First-principles data

We ran rev-vdW-DF2 on Ir(CH2CHCHCH2)Cp adsorbed on Ir(211) precovered with 1.6 (Cp) per nm² (1.82 nm² cell) and found that its nearest-neighbor distance from adsorbate Ir to surface Ir is 2.64 Å, its shortest adsorbate-to-substrate C–Ir bond distance is 2.11 Å, its longest carbon-carbon bond length in the adsorbate is 1.49 Å and its longest intra-adsorbate Ir-C bond length is 2.31 Å.